Simulation summary

Crystal & Space group & Functional & Remark & ΔE$_{mix}$ vs. R-3m MnS$_2$ and R-3m TaS$_2$ [meV atom⁻¹] \\
\hline
TaMn$_3$S$_8$ & No. 166 & r2SCAN+rVV10 & doubtful: the cell and its end members may not have kept one structure & 21.00 \\